Computed values

Formula, Space group, Method, E_surf [J m⁻²]
(001) SrRhO3 surface, Pnma, r²SCAN, 1.24
(100) Fe2CoNi surface, P2/m, r²SCAN, 2.37